Computed values

| Formula | Symmetry | Case | observed | Functional | Remark | Result |
|---|---|---|---|---|---|---|
| PbSn2Te3 | Immm | - | - | DFT-PBEsol | - | volume 32 Å³ per atom |
| Ge3S3Se2Te | P3m1, no. 156 | constrained to the Hf3S3Se2Te lattice | - | rVV10 | - | density of states within about 0.2 eV of the Fermi level 0.450 states/eV per atom |
| InZr5 | Cmmm, no. 65 | - | - | r2SCAN+SOC | - | energy of formation -0.2 eV per atom |
| O3SiZn | Amm2, no. 38 | - | O3SiZn (ilmenite): bulk modulus 216 GPa (K' assumed 4, static compression XRD) | DFT-PBEsol | - | bulk modulus 109 GPa |
| GeSi11 | P3m1, no. 156 | - | - | DFT-r2SCAN | - | lattice constant a 3.844 Å; lattice constant c 19.08 Å; density 2.595 g/cm³; mean distance to the nearest neighbour 2.359 Å |
| CsRbTe | P4/nmm | -3% biaxial strain in the (001) plane | - | DFT-r2SCAN | - | lattice constant a 6.001 Å; lattice constant c 9.008 Å; density 3.542 g/cm³; mean distance to the nearest neighbour 3.729 Å; shortest distance from Rb to its first shell of neighbours 3.682 Å; longest distance from Rb to its first shell of neighbours 3.682 Å |
| Co4MoTa | F-43m, no. 216 | - | - | DFT-PBEsol | without LO-TO splitting | top optical phonon 397 cm⁻¹ |
| As4In4SZn | R3m, no. 160 | - | - | DFT-r2SCAN | - | energy of formation -0.5 eV per atom |
| Cu2HgSSe3Ti | Cm, no. 8 | - | - | CAM-B3LYP | - | theoretical band gap 3.5 eV |
| AsBiMgO4 | Cm, no. 8 | - | - | DFT (LDA) | - | mean electron mass 0.50 electron masses |
| Hg6ZnS2Se5 | R3m | +1.12% shear strain between [0001] and [1-100] | - | DFT-r2SCAN | without LO-TO splitting | top optical phonon 259 cm⁻¹ |
| K2Pd3Te4 | Fmmm, no. 69 | - | - | sX-LDA | - | theoretical band gap 0.5 eV |